Simulation summary

## Ag2Hg2In in P-3m1
DFT (r2SCAN) results
incompressibility: 56 GPa